r2SCAN predicts that the Σ21 (541)[-111] symmetric tilt grain boundary in diamond-cubic Si (remark: from thin grains and few k-points, so it can be tenths of an eV off; the cell has a built-in field; may depend on the cell's size) has a highest filled level measured from the bulk valence band maximum of -0.06 eV and a lowest unoccupied level with respect to the bulk conduction band bottom of 0.20 eV. r2SCAN gives m-HfO2 (210) twin boundary (remark: from thin grains and few k-points, so it can be tenths of an eV off; the two grains' band edges are offset, which narrows the gap; a lower structure may exist) a highest filled level measured from the bulk valence band maximum of 0.00 eV and a lowest unoccupied level with respect to the bulk conduction band bottom of -0.03 eV. r2SCAN predicts that the Σ51 (551)[1-10] symmetric tilt grain boundary in diamond-cubic C (remark: from thin grains and few k-points, so it can be tenths of an eV off) has a highest filled level measured from the bulk valence band maximum of -0.03 eV and a lowest unoccupied level with respect to the bulk conduction band bottom of -0.70 eV.